We ran LDA on the (0 1 0) face of AlBN2 (space group No. 7) (film 5.6 angstroms in thickness) and found that its IP is 5.34 eV.

When NbAu2 (space group P6/mmm) is calculated with r2SCAN+SOC, the D(E) averaged from about 0.4 eV below to about 0.4 eV above E_F is 0.331 states/eV per atom.